{"formula": "tetragonal CrZrCN", "sg": "#123", "case": "on the lattice of VZrCN", "xc": "PBEsol", "DOS within ~0.2 eV of E_F [states/eV per atom]": 0.562, "average v_F [10⁵ m/s]": 3.377, "spin polarization near the Fermi level [%]": 57.13, "highest spin magnetic moment among all atomic sites [μ_B]": 2.275}